{"formula": "Ni3Ag3Sn2", "sg": "Pm", "case": "+2.4% biaxial strain in the (001) plane", "xc": "WC", "density of states within about 0.2 eV of the Fermi level [states/eV per atom]": 0.471, "energy relative to the unstrained cell [meV/atom]": 8.801, "mean in-plane stress, positive in tension [GPa]": 3.545}